In the lab, NiS (NiAs type, P63/mmc) shows a bulk modulus of 156 GPa (isothermal, powder XRD). Calculations on NiS (Fm-3m) with DFT (LDA) yield a compression modulus of 170 GPa.
Calculations on rock-salt CdSe (+2.4% uniaxial strain along [111]) with PW91 (remark: doubtful) yield a density of states within about 0.2 eV of the Fermi energy of 0.191 states/eV per atom.